DFT results

Crystal  Symmetry  Case  Theory  Remark  Result
MgPtPdGe  No. 216  (110) facet, thickness t = 8.8 Å  r2SCAN+rVV10  doubtful: it includes the strain energy of another functional's geometry  surface energy σ 1.1 J/m²
CaMgAu<sub>2</sub>  No. 166  (11-20) facet, thickness t = 11.6 Å  DFT-HSE06  doubtful: it includes the strain energy of another functional's geometry  surface energy σ 0.8 J/m²
MgNbZn<sub>2</sub>  No. 123  neutral vacant zinc site (Va<sub>Zn</sub>), periodic cell with 32 atoms  DFT-r2SCAN  -  mean radial displacement of the defect's first coordination shell (positive outward) -0.031 Å; greatest distance moved by any host atom 0.116 Å
ZnCdV<sub>2</sub>O<sub>7</sub>  No. 5  -  DFT-PBEsol  -  Debye temperature Θ<sub>D</sub> from the average sound velocity 328.3 K